HfTiGa4Al6 (space group I-42m, no. 121) by optPBE-vdW (remark: doubtful: it includes the strain energy of another functional's geometry) → formation energy -0.2 eV per atom
Hf4AlC3 (space group P63/mmc, no. 194) by r²SCAN-L (remark: doubtful: it includes the strain energy of another functional's geometry) → formation energy -1.0 eV per atom
RaCd2P2 (space group P-3m1, no. 164) by BEEF-vdW (remark: doubtful: it includes the strain energy of another functional's geometry) → formation energy -0.5 eV per atom
VCd3Ga3 (space group R-3m, no. 166) by hybrid DFT (HSE06) → formation energy 0.0 eV per atom